When Hf5TaC2 in No. 156 is calculated with PET-MAD-S 1.6 (machine-learned potential), the K0 is 128 GPa.
We ran vdW-DF2 on La3Pt4Ge2 in No. 12 and found that its theoretical energy band gap is 0.0 eV.
We ran SCAN+rVV10 on the FrNa2AsS4 (100) surface in No. 121 (7.2-Å-thick slab) and found that its electron affinity χ is 3.0 eV.
We ran r²SCAN on substitutional strontium on the niobium site in wolframite-type InNbO4 (1 in every 4 substituted) and found that its a-axis length is 5.073 angstrom, its b-axis lattice constant is 5.878 angstrom, its unit cell dimension c is 5.320 angstrom, its mean dopant-site bond length (CN = 6) is 2.468 angstrom and its relative variation of the volume per atom is 9.294 %.